First-principles data

Calculations on a fluorine atom occupying an oxygen lattice site in wakefieldite (yttrium orthovanadate) (in the growth regime where the defect forms most readily) with r2SCAN with HSE06 band edges (remark: further charges may be stable) yield an E_f(q = +1, EF = E_VBM) of -2.32 eV and an E_f(q = 0, EF = E_VBM) of 1.14 eV.
With r2SCAN+rVV10 with HSE06 band edges, we obtain for a vacancy on the tellurium sublattice in SnGeTe₂ in Pnma (4c site (0.39, 0.25, 0.66), most favorable growth conditions for this defect) (remark: further charges may be stable) an E_f(q = +2, EF = E_VBM) of 1.39 eV, an E_f(q = +1, EF = E_VBM) of 1.87 eV and an E_f(q = 0, EF = E_VBM) of 1.66 eV.